First-principles data

At the r2SCAN molecular dynamics level, one impact of a neutral 25 eV Ne atom on fluorinated (-111)-oriented surface of monoclinic-phase HfO2 with fluorine at 18.3 atoms per square nanometre (0° incidence (along the normal), aimed 0.1 Å from the top Hf atom, passing an F 1.8 Å above the top at 0.54 Å and an Hf at the top at 0.10 Å, slab temperature 0 K) (remark: not checked against measurements; one trajectory, not a mean) shows a kinetic energy of the reflected Ne of 4.60 eV, a share of its energy that the reflected Ne keeps of 18.4 %, an exit angle of the reflected Ne (from the normal) of 59 degrees and a scattering angle of the reflected Ne (from its incident direction) of 121 degrees.